[r2SCAN ΔSCF on r2SCAN+rVV10 geometries] p(2×2)-O/Ir(111) (0.25 ML, fcc hollow), surface Ir atom (bonded to 9 Ir, and to N of the adsorbate; 1.1 Å below the adsorbate-free surface's top heavy atom) beside reacted SiMe3(NMe2) (split into C4H12NSi (on Ir and O) and CH3 (on O)), adsorbed at an areal density of 0.98/nm² (remark: its lab check passed, but had no case like this; other products may be lower): Ir 4f7/2 XPS peak position on a Fermi-referenced binding-energy scale calibrated with one measured line = 60.40 eV, ΔEB(Ir 4f7/2) relative to the substrate line = -0.41 eV, Ir 4f7/2 initial-state shift vs. the substrate line = -0.45 eV, relaxation contribution to the Ir 4f7/2 chemical shift with respect to the substrate peak = 0.04 eV